Within DFT (LDA), Sb_S (site 7 of 8) in trigonal Sn₃TiS₈ (space group P3m1, #156) (1 in every 24 substituted) (remark: doubtful: the moment doesn't fit the electron count, so bands are partly filled on this k-mesh) is found to have a calculated ε(lowest unoccupied) − ε(highest occupied) of 0.000 eV.
Ge_N in cubic copper nitride (1 in every 8 substituted) was studied in DFT-PBEsol, where its calculated ε(lowest unoccupied) − ε(highest occupied) equals 0.000 eV.
trigonal Hg₂Cd₂Se₃Te (space group P3m1, #156) was studied in vdW-DF3-opt1, where its calculated ε(lowest unoccupied) − ε(highest occupied) equals 0.000 eV.
V_O× in rhombohedral YO (yttrium monoxide) (space group R3̄m, #166) (calculated in a cell of 28 atoms) was studied in r2SCAN+D3(BJ)-ATM, where its calculated ε(lowest unoccupied) − ε(highest occupied) equals 0.000 eV.
Within PBE0-1/3, Hᵢ× in trigonal VCsS₂O₈ (space group P3̄, #147) (calculated in a cell of 36 atoms) is found to have a calculated ε(lowest unoccupied) − ε(highest occupied) of 1.768 eV, a total magnetic moment per cell of 7 μ_B and a highest spin magnetic moment among all atomic sites of 2.342 μ_B.
triclinic CuLi₆B₄O₁₀ (space group P1, #1) was studied in DSH, where its calculated ε(lowest unoccupied) − ε(highest occupied) equals 8.281 eV and its highest spin magnetic moment among all atomic sites equals 0.879 μ_B.
Within DD-r2SCANH, Cd_In in monoclinic RhInNa₂O₄ (space group P2/m, #10) (1 in every 4 substituted) (remark: doubtful: the k-mesh, or the interpolation on it, may be too coarse) is found to have a calculated ε(lowest unoccupied) − ε(highest occupied) of 0.653 eV.
Within r2SCAN+SOC, In_Pd in pyrite-type palladium diselenide (1 in every 8 substituted) is found to have a calculated ε(lowest unoccupied) − ε(highest occupied) of 0.000 eV.
monoclinic TiYSi₂O₇ (space group C2, #5) was studied in evGW0@r2SCAN, where its calculated ε(lowest unoccupied) − ε(highest occupied) equals 4.045 eV.
Within DFT-HSE06, Ga_In× (site 1 of 4) in orthorhombic GaIn₄As₄Sb (space group Imm2, #44) (calculated in a cell of 30 atoms) is found to have a calculated ε(lowest unoccupied) − ε(highest occupied) of 0.170 eV.
Cd_Mg in tetragonal Ir₂HfMg (space group P4/mmm, #123) (1 in every 8 substituted) was studied in r2SCAN+rVV10, where its calculated ε(lowest unoccupied) − ε(highest occupied) equals 0.000 eV.
Within DFT-PBEsol, Si_Ga (site 1 of 3) in tetragonal Ga₅In₂Sb₇ (space group I4̄m2, #119) (1 in every 10 substituted) is found to have a calculated ε(lowest unoccupied) − ε(highest occupied) of 0.000 eV.
Within DFT-PBEsol, Mg substituting for Mn (site 2 of 2) in CaMn2SnO6 (space group R3) (1 in 8) is found to have a calculated ε(lowest unoccupied) − ε(highest occupied) of 0.000 eV.
V_Ge× (site 2 of 2) in orthorhombic ordered Sn₀.₁₂₅Ge₀.₂₅Si₀.₆₂₅ (space group Pmm2, #25) (calculated in a cell of 32 atoms) was studied in DFT-r2SCAN, where its calculated ε(lowest unoccupied) − ε(highest occupied) equals 0.000 eV.
A neutral Ga-on-Al antisite (site 1 of 2) in InGa5Al2Sb8 (space group P1) (32-atom cell) was studied in optB88-vdW, where its calculated ε(lowest unoccupied) − ε(highest occupied) equals 0.000 eV.
Within HSEsol, a sheet of Hf₃Se₂ is found to have a calculated ε(lowest unoccupied) − ε(highest occupied) of 0.000 eV.
Cl_C (site 1 of 3) in 6H-silicon carbide (space group P6₃mc, #186) (1 in every 24 substituted) was studied in SCAN+rVV10, where its calculated ε(lowest unoccupied) − ε(highest occupied) equals 0.000 eV.
N substituting for O in Cs4RhO4 (space group I4/m) (1 in 16) was studied in DFT (LDA) (remark: not the ground state), where its calculated ε(lowest unoccupied) − ε(highest occupied) equals 0.159 eV.
Within DFT (LDA), CdSnPSb (space group Cc) is found to have a calculated ε(lowest unoccupied) − ε(highest occupied) of 0.034 eV.
orthorhombic TlCs₂Sb (space group Imm2, #44) was studied in DFT-PBEsol, where its calculated ε(lowest unoccupied) − ε(highest occupied) equals 0.082 eV.
Within r2SCAN+D4, V_Ga× (site 3 of 5) in triclinic Al₃Ga₅P₅As₃ (space group P1, #1) (calculated in a cell of 32 atoms) (remark: doubtful: the moment doesn't fit the electron count, so bands are partly filled on this k-mesh) is found to have a calculated ε(lowest unoccupied) − ε(highest occupied) of 0.000 eV.
Within DFT-HSE06, V_La× (next to 3 F) in hexagonal La₂Se₂HF (space group P6̄m2, #187) (calculated in a cell of 24 atoms) is found to have a calculated ε(lowest unoccupied) − ε(highest occupied) of 0.067 eV.
Within SG4, a vanadium dopant on a Ta site (site 1 of 2) in monoclinic NbTaAsP (space group Pc, #7) (1 in every 8 substituted) is found to have a calculated ε(lowest unoccupied) − ε(highest occupied) of 0.000 eV.
Co_Si in hexagonal tungsten disilicide (1 in every 18 substituted) was studied in TM, where its calculated ε(lowest unoccupied) − ε(highest occupied) equals 0.000 eV.
Within DFT-HSE06, N_P in trigonal In₆PAs₂Sb₃ (space group P3m1, #156) (1 in every 4 substituted) is found to have a calculated ε(lowest unoccupied) − ε(highest occupied) of 0.084 eV.
A neutral Ge-on-Si antisite (site 6 of 9) in Sn2GeSi9 (space group P1) (24-atom cell) was studied in DFT-PBEsol, where its calculated ε(lowest unoccupied) − ε(highest occupied) equals 0.116 eV.
Within DFT-HSE06, V_Cl× in trigonal LiCsTeCl₆ (space group P312, #149) (calculated in a cell of 27 atoms) is found to have a calculated ε(lowest unoccupied) − ε(highest occupied) of 1.744 eV, a total magnetic moment per cell of 1 μ_B and a highest spin magnetic moment among all atomic sites of 0.390 μ_B.
Within DFT-HSE06, Bᵢ× in cubic Sn₇Fe₃ (space group Im3̄m, #229) (calculated in a cell of 40 atoms) is found to have a calculated ε(lowest unoccupied) − ε(highest occupied) of 0.000 eV.
Within r2SCAN+D3(BJ)-ATM, V_As× (site 1 of 6) in trigonal In₂BAs₃ (space group P3m1, #156) (calculated in a cell of 48 atoms) is found to have a calculated ε(lowest unoccupied) − ε(highest occupied) of 0.000 eV.
Within DFT-PBEsol, Pb_Ge in chalcopyrite cadmium germanium arsenide (1 in every 8 substituted) is found to have a calculated ε(lowest unoccupied) − ε(highest occupied) of 0.000 eV.
Within DFT-PBEsol, Cl_S (next to 5 Pb and 1 Sn) in monoclinic SnPb₄S₅ (space group C2/m, #12) (1 in every 15 substituted) is found to have a calculated ε(lowest unoccupied) − ε(highest occupied) of 0.000 eV.
Within r2SCAN+rVV10, orthorhombic VRb₂As₂ (space group Ibam, #72) is found to have a calculated ε(lowest unoccupied) − ε(highest occupied) of 0.119 eV.